(11-20) Ni2PtCo3 surface (P3m1), slab thickness = 6.4 Å by EAM (force field) → surface energy 2.28 J/m2
AlNiRh2 (P4/mmm), neutral nitrogen interstitial, supercell of 32 atoms by r²SCAN+rVV10 → density of states within about 0.4 eV of the Fermi level 0.824 states/eV per atom